[r²SCAN] amorphous oxide with a metal composition of In:Ga:Zn = 1:1:4, O atom (bonded to 1 Ga and 2 Zn; 3.81 Å from the defect) at interstitial H (charge -1; as a hydroxyl; nearest metals Zn at 2.2 Å, Zn at 2.3 Å, In at 2.5 Å, Zn at 2.7 Å and Zn at 2.9 Å) (remark: not checked against measurements; a learned potential made the glass; metals trap two of the electrons, and in HSE06 such forms are almost never as stable as charge +1; includes a lasting rearrangement of the glass; without the cell's charged background, about 0.2 eV higher per unit of positive charge; with the core hole its sign may differ): initial-state O 1s core-level shift (CLS) from the mean O binding energy in the defect-free film = -0.24 eV, initial-state chemical shift of the O 1s XPS binding energy from the same atom's defect-free value = 0.02 eV
[harmonic transition-state theory on optB88-vdW//rev-vdW-DF2] cyclo[C(CH)CH(O)CHCCCH](ads) → CHCCHCCCHCHO(ads) on Ru(10-11) (remark: the same calculation in rev-vdW-DF2 missed its lab check on barriers): lg(k_fwd/s⁻¹) at 200 °C = 3.4, lg(k_fwd/s⁻¹) at 300 °C = 5.2, lg(k_fwd/s⁻¹) at 400 °C = 6.5, log10 of the reverse rate coefficient in s⁻¹ at 300 °C = -1.5
[r2SCAN+rVV10//rev-vdW-DF2] atomic hydrogen adsorbed on iridium (111) with carbon preadsorbed at 3.9 atoms/nm², 1.03 nm² cell (remark: the same calculation in rev-vdW-DF2 missed its lab check on clean surfaces; the layer rearranges into a lower form than its reference; the search may have missed a lower arrangement of the layer): formation energy w.r.t. H₂ gas = -0.50 eV, coverage-induced change in adsorption energy from the clean surface (positive if weaker) = 0.12 eV
[PBEsol (partly with r2SCAN force constants) + T-matrix and Boltzmann transport] GaP, Ge-for-P substitution, charge -1, no free-carrier scattering, 1e20 defects/cm³ (remark: the same calculation in r2SCAN missed its lab check on dopants that give free carriers): phonon thermal conductivity at 300 K with the defect's mass mismatch but unchanged force constants = 68.1 W m⁻¹ K⁻¹
[r2SCAN-D4//ωB97X-D3(BJ)] bimolecular gas-phase addition [Ta((CH₃)₃CN)(N(CH₃)₂)3] + N₂H₄ → [Ta((CH₃)₃CNH)(N(CH₃)₂)3(NH₂NH)] (remark: not checked against measurements): enthalpy of reaction at 298 K = -68.8 kJ mol⁻¹
[r2SCAN with HSE06 band edges] alpha-Si₃N₄, interstitial Cr atom (remark: a lower state may be missing; a further charge may be stable; a charge may not be stable; the carriers may be the host's own): upper limit of the stable charge-state range = 3 e
[LAK] interstitial H in a stack of amorphous ZrO2 between Pt(111) electrodes, 2.2 Å from the electrode's outer plane at interface 1, 9.9×10¹³ per cm² (remark: one site in one model; includes a wider rearrangement of the stack; run without spin; not checked against measurements): defect formation energy, EF set by the metal electrode, μ from the total energy of the H₂ molecule = -0.42 eV
[r2SCAN+rVV10] Si(110) surface with Cl termination, reaction H(g) + Cl* → HCl(g) (abstraction by a radical) at a surface Si atom, 1.25 nm² cell (remark: this method missed its lab check on barriers; includes the strain of a crowded layer): activation barrier relative to the adsorbed state = 0.16 eV, apparent barrier referenced to separated reactants = 0.09 eV, activation energy of the reverse reaction starting from the adsorbed products = 1.25 eV, energetic span of the reaction path, desorption included (largest rise from any state to a later one) = 0.23 eV
[scalar-relativistic Hartree-Fock] an isolated pair of neutral As and Sb atoms, lowest electronic state found, relative to the separate atoms (remark: not checked against measurements): interaction energy ΔE_int at 0.3 Å = 10089.9 eV, interaction energy ΔE_int at 0.35 Å = 6827.5 eV, interaction energy ΔE_int at 0.4 Å = 4832.4 eV, interaction energy ΔE_int at 0.45 Å = 3401.7 eV, interaction energy ΔE_int at 0.5 Å = 2446.5 eV, interaction energy ΔE_int at 0.6 Å = 1376.2 eV
[LDA on r2SCAN+rVV10 geometries] Al_Hf–V_O pair at the 180° domain wall lying in the (010) plane of the polar o-phase (Pca2₁) of Hf₀.₅Zr₀.₅O₂, with the tetragonal pattern kept and the polar layers in register, cations ordered in planes that alternate along c, charge +1, defect at (0, 0, 0) and (-0.25, -0.25, -0.25) of the non-polar parent's cell, 3-fold O site, one defect per 53 Å² of wall, wall moving with oxygen staying in its cation tetrahedron (remark: not checked against measurements): clean-wall barrier for an equal wall area = 0.080 eV
[transition-state theory on r2SCAN+rVV10] amorphous SiO₂ surface with OSiMe3 and OH coverages of 2.1 and 2.1 nm⁻², respectively, etch step (*O)3Si(OH) + HF(g) → (*O)3SiF + H2O(g) (HF replacing OH), at the Si that starts bonded to O at 1.60, O at 1.61, O at 1.62 and O at 1.65 Å, whose 1.62 Å bond breaks, 1.45 nm² cell (remark: this method missed its lab check on barriers; one patch of a glass that a learned potential made; one site of one small amorphous model): decadic logarithm of the barrier-crossing frequency per vacant site in s⁻¹ from the gas at 1 Torr and 25 °C = -7.2, decadic logarithm of the barrier-crossing frequency per vacant site in s⁻¹ from the gas at 1 Torr and 250 °C = -3.2, decadic logarithm of the barrier-crossing frequency per vacant site in s⁻¹ from the gas at 1 Torr and 600 °C = -1.0, log10 of the rate constant in s⁻¹ for passage from the adsorbed state through the TS at 25 °C = -6.0, log10 of the rate constant in s⁻¹ for passage from the adsorbed state through the TS at 250 °C = 1.7, log10 of the rate constant in s⁻¹ for passage from the adsorbed state through the TS at 600 °C = 5.8
[RPBE] theta-CuAl₂ in I4/mcm, No. 140, Mg-for-Cu substitution (remark: not checked against measurements): relaxation volume = 13.1 Å³, slope of the defect formation energy versus biaxial strain in the (001) plane (tensile positive) = -89 meV/%, strain derivative of the defect formation energy under uniaxial tension along [100] = -29 meV/%
[rev-vdW-DF2] C substituting for one Al atom at a depth of 1.1 Å in Al-terminated Al₃Ti(110), C relaxes off the site: C height above the topmost atoms of the clean surface = -2.55 Å, Δr(C) relative to the lattice site = 2.00 Å, distance between C and the closest Ti atom = 2.01 Å, distance between C and the closest Al atom = 2.03 Å, AIM atomic charge q_C = -2.41 e, largest shift in a host atom's position = 0.22 Å
[scalar-relativistic r2SCAN] an isolated pair of neutral Mg and Xe atoms, lowest electronic state found, spin-unrestricted: spin-squared expectation value ⟨S²⟩ at 1.1 Å = 0.00, spin-squared expectation value ⟨S²⟩ at 1.2 Å = 0.00, spin-squared expectation value ⟨S²⟩ at 1.3 Å = 0.00, spin-squared expectation value ⟨S²⟩ at 1.4 Å = 0.00, spin-squared expectation value ⟨S²⟩ at 1.5 Å = 0.00, spin-squared expectation value ⟨S²⟩ at 1.6 Å = 0.00
[transition-state theory on optB88-vdW//r2SCAN+rVV10] a-MoO₃ with 4.1 OH/nm² (Mo native oxide model), reaction OH* + AcOH → OAc* + H2O (AcOH = acetic acid), 1.46 nm² cell, gas at 10 Pa (remark: r2SCAN+rVV10 missed its lab check on sticking probabilities; a lower path may exist; one patch of a glass that a learned potential made): kB T² d ln k/dT for the reaction from the adsorbed state at 250 °C = 0.60 eV, decadic logarithm of the rate coefficient in s⁻¹ for reaction out of the adsorbed state at 250 °C = 6.4, common logarithm of the rate coefficient for the reverse process (per second) at 250 °C = 12.0, log10 of the reactive uptake coefficient at 250 °C = -1.2
[r2SCAN+rVV10] substitutional Sc on the Al site with a paired N vacancy at the 180° domain boundary on the (10-10) plane in wurtzite AlN, the zigzag inversion boundary IDB*, charge +1, defect at (0.333, 0.667, 0) and (0.667, 0.333, 0) of the non-polar parent's cell, one defect per 93 Å² of wall, wall moving held flat (remark: not checked against measurements; uncorrected for its images' field, which can attract the wall): Eb (wall step through the defect, easier direction) = 2.278 eV, harder-direction activation barrier for a domain-wall step across the defect = 2.377 eV, largest overall uphill energy for the domain wall to get past the defect, easier of the two directions = 3.373 eV, overall energy barrier for the domain wall to pass the defect, harder direction = 3.397 eV
[r2SCAN+rVV10//rev-vdW-DF2] N₂_ad → 2 N_ad step on the Si-terminated (112) slab of tetragonal MoSi₂ (remark: not checked against measurements; the surface itself rearranges): ΔEr (each adsorbed species calculated separately) = -1.93 eV
[PBEsol on HSE06 geometries] 4H-SiC in P6₃mc, No. 186, interstitial O atom, 4H polytype, charge -1, spin 1/2, about Cs symmetry, nucleus: C with 4 Si at 1.89 to 1.90 Å, 3.52 Å from the atom with the most spin, mean of 2 alike (remark: this charge is never the stable one; probably depends on the cell's size): ¹³C isotropic hyperfine parameter a_iso = 44.5 MHz, b(¹³C) (where A∥ = a + 2b) = 0.09 MHz, net spin within the atom's Voronoi cell = 0.009 electrons
[PBEsol + a Boltzmann size-effect model] Cu3Au-type ScIr₃, averaged over orientations, single crystal with fully diffuse surfaces (remark: not checked against measurements; its bulk resistivity comes from a calculation that missed its lab check): thin-film resistivity at 295 K and 5 nm thickness = 24.9 micro-ohm cm, thin-film resistivity at 295 K and 10 nm thickness = 21.5 micro-ohm cm, thin-film resistivity at 295 K and 20 nm thickness = 19.9 micro-ohm cm, thin-film resistivity at 295 K and 50 nm thickness = 19.0 micro-ohm cm
[r2SCAN-D4//PBE0-D3(BJ)] gas-phase reaction GaF(OH)2 → Ga(OH)2 + F (remark: not checked against measurements): enthalpy of bond dissociation at 298 K = 509.3 kJ mol⁻¹
[PBE0-D3(BJ) on r2SCAN+rVV10 geometries] a-SiCN:H with 39 at.% H (modeled as Si₃₆N₂₂C₂₈H₅₄), reaction Si-H + HF → Si-F + H2 of one molecule with one Si-H bond, at one 1.5 Å bond picked for a low transition state, with the attacked Si bonded to 1 H, 2 N and 1 C, and the leaving H to 1 Si (remark: the glass is a bond-switching model): computed Γ-point band gap of the cell before the molecule is introduced = 5.46 eV, computed cell bandgap at the Γ point with the molecule adjacent, prior to reaction = 5.49 eV, computed Eg(Γ) of the product cell = 5.46 eV
[HSE06] one C atom replacing Si in the vicinity of the SiO₂/4H-SiC(1-100) interface, 2.0 Å into the 4H-SiC from interface 1, at a site bonded to 4 C (remark: one site in one model): total spin magnetization in charge state +2 = 0.00 μ_B, nearest-neighbour distance of the C atom (C–C), q = +2 = 1.462 Å, IAO partial charge on C (charge state +2) = 0.16 e
[one-shot HSE06 on r2SCAN+rVV10 orbitals and geometries] a free-standing (101) film of 6 cation layers cut from anatase (I41/amd) TiO2, 2×1 cell, bare (remark: not checked against measurements): surface formation energy (mean of both faces) = 0.59 J m⁻²
[r2SCAN+rVV10] clean (110) surface of molybdenum, full inhibitor layer of benzaldehyde (bound by benzaldehyde → C7H5O* + ½ H2), 1.54 nm² cell, 2.0 molecules per nm²: average O-Mo bond length to the surface = 2.14 Å, average C-Mo bond length to the surface = 2.42 Å, mean qB of the largest adsorbed fragment of each molecule = -1.98 e, dipole moment change per cell with respect to the uninhibited surface (positive end outward = positive) = 0.79 e Å
[r2SCAN+rVV10] Ruddlesden-Popper Sr2TiO4 with 2 La for Sr and 2 Al for Ti in 4 formula units, lowest arrangement found, stress-free, space group Pmma (remark: not checked against measurements): average length of the bonds to lanthanum = 2.579 Å, shortest La–ligand distance = 2.367 Å, effective number of neighbours coordinating lanthanum = 8.5, maximum displacement of lanthanum atoms from their ideal sites = 0.01 Å, average length of the bonds to strontium = 2.642 Å, shortest Sr–ligand distance = 2.456 Å
[HSE06-D3(BJ)//r2SCAN+rVV10] Ga₂O₃ bulk in C2/m, etch reaction 1/2 Ga2O3(s) + 3 HCl(g) + PMe3(g) → GaCl3(PMe3)(g) + 1.5 H2O(g) (remark: only r2SCAN+rVV10 has a lab check's verdict): total reaction energy per atom removed = -1.80 eV
[r2SCAN+rVV10] tetragonal HfO₂ (P42/nmc) whose O sites are 3.12% vacant, uncompensated, stress-free, Hf32O62 cell (remark: not checked against measurements): mean optical dielectric constant = 5.11
[HSE06+rVV10 on r2SCAN+rVV10 geometries] one Al atom on free-standing monolayer h-BN with a single N vacancy (remark: not checked against measurements): out-of-plane diffusion barrier across the sheet from the top side, from the landing site = 2.64 eV, ΔE‡ for upward passage through the sheet, relative to the landing site on the lower face = 2.64 eV
[r2SCAN+rVV10] polar orthorhombic (Pca2_1) Hf₀.₅Zr₀.₅O₂, La on 3.12% of cation sites, Sc on 3.12% of cation sites, compensating O vacancies on 1.56% of O sites, stress-free, one quasi-random Hf15Zr15LaScO63 cell: effective number of nearest neighbors of Sc = 6.7, average bond distance of Sc to its bonded neighbors = 2.170 Å, effective number of nearest neighbors of O = 3.4, average bond distance of O to its bonded neighbors = 2.138 Å
[r²SCAN] wurtzite-structure Zn₀.₆₇Mg₀.₃₃O with 2.08% cation-site occupancy by cerium and 2.08% charge-compensating metal-site vacancies, stress-free, one quasi-random Zn30Mg16CeO48 cell (remark: not checked against measurements): unit-cell parameter a = 3.245 Å, c lattice parameter = 5.201 Å
[harmonic transition-state theory on optB88-vdW//rev-vdW-DF2] hydrogen loss from EtCp on Rh(211) (EtCp_ad → cyclo[C(CHCH₃)CHCHCHCH]_ad + H_ad) (remark: the same calculation in rev-vdW-DF2 missed its lab check on barriers): lg(k_fwd/s⁻¹) at 200 °C = 9.1, lg(k_fwd/s⁻¹) at 300 °C = 9.8, lg(k_fwd/s⁻¹) at 400 °C = 10.2, log10 of the reverse rate constant in s⁻¹ at 300 °C, per site at unit coverages = 6.0
[rev-vdW-DF2] H elimination from cyclo[CCHCH₂CHCHCHCHCH]* to give cyclo[CCCH₂CHCHCHCHCH]* + H* on the Si-terminated (011) face of IrSi (b < a < c) (remark: this method missed its lab check): activation energy (Ea) relative to the adsorbed reactant state = 1.00 eV